Simulation summary

Ge₂SiC in P3m1, trigonal
functional: PET-OMat-S (machine-learned potential)
mean atomic volume: 17 Å^3/atom